Simulation summary

rev-vdW-DF2 gives a sheet of PbSnI6 (space group R3) (1 layer) a conduction band minimum below the vacuum level of 5.61 eV. DFT (PBE) predicts that an isolated sheet of Ge4SSe3 has a conduction band minimum below the vacuum level of 3.38 eV.